DFT-PBE run on YInSc5N7 (Cm) finished: hole mass (harmonic mean over directions) = 0.456 m_e
DFT-r2SCAN run on triclinic MgZn3Ge2Si2N8 (No. 1) (remark: doubtful) finished: hole mass (harmonic mean over directions) = 0.804 m_e
r²SCAN+rVV10 run on monoclinic SnPtSSe3 (No. 6), nanosheet, 2 layers finished: hole mass (harmonic mean over directions) = 0.418 m_e
DFT (LDA) run on tetragonal Na4MgTe2Cl2 (No. 139) finished: hole mass (harmonic mean over directions) = 0.526 m_e, shear modulus (Hill average) = 17.57 GPa, Young's modulus (Hill average) = 44.71 GPa, elastic constant C11 = 63.69 GPa, elastic constant C12 = 22.63 GPa